Computed values

When ordered V₃Ga₀.₂₅Al₀.₇₅ (space group Pmmm) is calculated with r2SCAN meta-GGA, the avg. Bader charge (V) is 0.21 e, the avg. Bader charge (Ga) is -1.23 e and the avg. Bader charge (Al) is -0.45 e.